Q: What does DFT (r2SCAN) give for Pt$_2$Rh$_9$Ru in #123?
A: The reflectivity at 450 nm is 77 %, the reflectivity at 550 nm is 81 %, the reflectivity at 633 nm is 81 % and the reflectivity at 650 nm is 82 %.

Q: What does DFT (r2SCAN) give for ZnRuNiZr in #47?
A: The V$_{zz}$(Zr) is -2.34 ×10²¹ V/m², the η$_Q$(Zr) is 0.68, the absolute value of eQV_zz/h at the zirconium nucleus is 9.95 MHz, the highest-frequency Zr NQR line is 2.78 MHz, the V$_{zz}$(Ni) is 3.00 ×10²¹ V/m² and the η$_Q$(Ni) is 0.80.

Q: What does DFT (r2SCAN) give for MnGe$_2$ in #140?
A: The ΔE$_f$ is 0.07 eV per atom.

Task: estimate the DFT (r2SCAN) result for AgSiBO4 in I-4.
Answer: in-plane (ab) hole effective mass 3.9 mₑ and effective hole mass along the crystallographic c axis 18 mₑ

Task: estimate the r2SCAN+U result for α-VO$_4$Te.
Answer: mean Bader effective charge Q$_B$ of V 2.19 e, mean Bader effective charge Q$_B$ of Te 2.47 e and mean Bader effective charge Q$_B$ of O -1.17 e

Task: estimate the DFT (r2SCAN) result for Rb$_2$H$_2$Cl$_3$F in #42.
Answer: shortest H–F bond length 0.99 Å, shortest H–Cl bond length 1.55 Å and shortest Rb–Cl bond length 3.32 Å

Q: What does DFT (r2SCAN) give for Ga$_9$Ni$_2$Y$_3$ in #71?
A: The reflectivity at 450 nm is 53 %, the reflectivity at 550 nm is 55 %, the reflectivity at 633 nm is 55 % and the reflectivity at 650 nm is 55 %.

Task: estimate the r2SCAN+rVV10 result for CoGd$_6$Cl$_{10}$ in #2.
Answer: shortest Gd–Co bond length 2.52 Å and shortest Gd–Cl bond length 2.67 Å

Q: What does r2SCAN+rVV10 give for GaRbAs in #12?
A: The V$_{zz}$(Rb) is 3.21 ×10²¹ V/m², the η$_Q$(Rb) is 0.75, the absolute value of eQV_zz/h at the rubidium nucleus is 10.4 MHz, the highest-frequency Rb NQR line is 5.64 MHz, the V$_{zz}$(Ga) is -3.67 ×10²¹ V/m² and the η$_Q$(Ga) is 0.79.

Q: What does DFT (r2SCAN) give for AlV$_8$Ta$_3$ in #156?
A: The Ta 5d contribution to N(E$_F$) in states per eV per Ta atom is 0.74, the V 3d contribution to N(E$_F$) in states per eV per V atom is 1.08 and the Al 3p contribution to N(E$_F$) in states per eV per Al atom is 0.18.

Q: What does DFT (r2SCAN) give for Al$_5$RuNi$_4$ in #123?
A: The optical absorption per unit volume of a small spherical particle in water between 400 and 700 nm is 23 μm²/μm³ and the optical absorption per unit volume of a small spherical particle in water between 700 and 1350 nm is 7.4 μm²/μm³.

Q: What does DFT (r2SCAN) give for InPt$_8$Sr$_3$ in #160?
A: The reflectivity at 450 nm is 53 %, the reflectivity at 550 nm is 55 %, the reflectivity at 633 nm is 58 % and the reflectivity at 650 nm is 58 %.

Q: What does DFT (r2SCAN) give for NbSc$_3$O in #221?
A: The elastic stiffness C11 is 144 GPa, the elastic stiffness C12 is 86.8 GPa and the elastic stiffness C44 is 73.6 GPa.

Task: estimate the DFT (r2SCAN) result for Ga$_2$TaHf$_3$ in #42.
Answer: mean Bader effective charge Q$_B$ of Hf 1.04 e, mean Bader effective charge Q$_B$ of Ta -0.25 e and mean Bader effective charge Q$_B$ of Ga -1.43 e

Q: What does DFT (r2SCAN) give for V$_4$AlS$_8$ in #216?
A: The magnetic moment is 0.38 μ_B/atom.

Task: estimate the DFT (r2SCAN) result for GaIr$_4$La$_2$As$_3$ in #115.
Answer: shortest Ir–As bond length 2.43 Å, shortest Ir–Ga bond length 2.50 Å and shortest La–Ir bond length 3.24 Å

Q: What does DFT (r2SCAN) give for Ga$_2$SiF$_6$ in #225?
A: The distance to the convex hull is 132 meV atom⁻¹, the cohesive energy of the solid is 4.34 eV per atom and the density is 3.54 g/cc.

Task: estimate the DFT (r2SCAN) result for PdRh$_3$ in #123.
Answer: Rh 4d electron count per atom (filled states) 8.1, rhodium 4d band centre (filled states only, Fermi level at zero) -2.99 eV, Pd 4d electron count per atom (filled states) 9.2 and palladium 4d band centre (filled states only, Fermi level at zero) -3.15 eV

Q: What does r2SCAN+rVV10 give for Hf$_3$MnK$_2$S$_8$ in #160?
A: The volume is 26.2 A^3/atom.

Q: What does r2SCAN+rVV10 give for Na2Pb2O3 in C2/m?
A: The electron effective mass m* is 0.76 mₑ.

Q: What does DFT (r2SCAN) give for Bi$_6$Rh$_7$La$_4$ in #229?
A: The optical absorption per unit volume of a small spherical particle in water between 400 and 700 nm is 16 μm²/μm³ and the optical absorption per unit volume of a small spherical particle in water between 700 and 1350 nm is 6.1 μm²/μm³.

Q: What does DFT (r2SCAN) give for PdSc$_3$Si$_3$ in #12?
A: The optical absorption per unit volume of a small spherical particle in water between 400 and 700 nm is 15 μm²/μm³ and the optical absorption per unit volume of a small spherical particle in water between 700 and 1350 nm is 7.0 μm²/μm³.

Q: What does r2SCAN+rVV10 give for Eu3Al2As4 in C2/c?
A: The ratio of bulk to shear moduli (K/G) is 1.65, the longitudinal speed of sound is 4.05 km s⁻¹, the v$_t$ is 2.34 km s⁻¹, the average elastic wave velocity v$_m$ is 2.60 km s⁻¹, the θ$_{Debye}$ is 264 K and the κ$_{min}$ is 0.56 W/(m K).

Task: estimate the DFT (r2SCAN) result for Ti$_5$Hf in #189.
Answer: CIELAB lightness L* 82, a* 1, b* (CIELAB color) 2 and C* (CIELAB color) 2

Task: estimate the r2SCAN+rVV10 result for C6H4BF3N2Se in P-1.
Answer: ratio of bulk to shear moduli (K/G) 2.01, longitudinal speed of sound 3.35 km s⁻¹, v$_t$ 1.83 km s⁻¹, average elastic wave velocity v$_m$ 2.04 km s⁻¹, θ$_{Debye}$ 271 K and κ$_{min}$ 0.78 W/(m K)

Task: estimate the r2SCAN+rVV10 result for Cs2Zn3SiAs4 in C222.
Answer: V$_{zz}$(As) 10.4 ×10²¹ V/m², η$_Q$(As) 0.20, absolute value of eQV_zz/h at the arsenic nucleus 78.1 MHz and highest-frequency As NQR line 39.3 MHz

Q: What does r2SCAN+rVV10 give for ZnGdFrTe$_3$ in #63?
A: The Gd 5d electron count per atom (filled states) is 1.9, the Gd 4f electron count per atom (filled states) is 7.1, the barycentre of the filled part of the Gd 4f band referenced to the valence band edge E$_v$ is -5.11 eV, the Zn 3d electron count per atom (filled states) is 10, the barycentre of the filled part of the Zn 3d band referenced to the valence band edge E$_v$ is -6.86 eV and the Te 5s electron count per atom (filled states) is 1.8.

Task: estimate the hybrid DFT (HSE06) result for ZrAs$_2$O$_7$ (zirconium pyroarsenate) in #14.
Answer: computed minimum direct band gap 6.15 eV and computed band-gap energy (incl. SOC) 6.12 eV

Task: estimate the r2SCAN+rVV10 result for GdCCl in #12.
Answer: N(E$_F$) 0.25 per eV per atom

Task: estimate the r2SCAN+U result for CoNi$_2$Tl$_3$F$_9$ in #164.
Answer: volume 13.8 A^3/atom

Q: What does DFT (r2SCAN) give for BaZn2Si2 in I4/mmm?
A: The ε$_2$^inter(3 eV) is 21 and the ε$_2$^inter(5 eV) is 6.5.

Q: What does r2SCAN+rVV10 give for C14H20CaO2 in Fdd2?
A: The H 1s electron count per atom (filled states) is 0.7, the barycentre of the filled part of the H 1s band referenced to the valence band edge E$_v$ is -5.86 eV, the C 2p electron count per atom (filled states) is 2.9, the barycentre of the filled part of the C 2p band referenced to the valence band edge E$_v$ is -4.62 eV, the O 2p electron count per atom (filled states) is 4.3 and the barycentre of the filled part of the O 2p band referenced to the valence band edge E$_v$ is -5.00 eV.